DFT results

Task: estimate the PBEsol (partly with r²SCAN force constants) + T-matrix and Boltzmann transport result for S incorporated on the O sublattice (S_{O}) in indium gallium zinc oxide [#160] (ordered model, (1 Ga + 3 Zn)-coordinated O site, neutral, 1e20 defects/cm³, averaged over directions) (remark: the same calculation in r2SCAN missed its lab check; the real, disordered material conducts heat much less well; probably a little high, from the phonon mesh).
Answer: drop in κ_lat at T = 300 K 12 % and increase in inverse thermal conductivity at 300 K 6.1 m K/kW